First-principles data

Formula; Symmetry; Functional; Conduction-band effective mass [mₑ]
Bi3GaS3Se3; Pm; r2SCAN+rVV10; 0.38